1. CSi₃ (space group No. 160): DFT-r2SCAN E_form 0.28 eV per atom